Formula, Case, Functional, Remark, Log10 of the uptake rate on W(110) over that on SiOCH (150 °C), Log10 of the uptake rate on W(110) over that on SiOCH (250 °C), Log10 of the uptake rate on W(110) over that on SiOCH (350 °C)
"bare W(110) versus methylated amorphous SiO2 (a model of SiOCH), with 2.8 Si-CH3 and 1.4 OH per nm²", "initial uptake of tetrakis(dimethylamido)hafnium after the inhibitor bis(dimethylamino)dimethylsilane (100 Pa; a layer with a one-molecule gap in each cell wherever it stays, which leaves SiOCH with none), precursor at 10 Pa", transition-state theory on r²SCAN+rVV10 (no better than guessing on published processes), "this method missed its lab check on sticking probabilities; first steps on ideal surfaces, not a film's selectivity; one patch of a glass that a learned potential made; the slab may have a lower form; this approach missed its lab check on selectivity; uptake on SiOCH may be too high; uptake on W(110) may be too high", 0.0, 0.0, 0.0